Simulation summary

We ran GGA-PBEsol on ferroelectric LiNbO3 (R3c) (started as R3c) (remark: doubtful: it includes the strain energy of another functional's geometry) and found that its total energy with respect to the R3̄c structure is -25.38 meV/atom.